Calculations on Be3Ga2Si6O18 (space group P6/mcc) (face: (1 0 2)) with r²SCAN yield a surface energy γ of the (102) face with its energetically favored termination of 1.14 J/m2.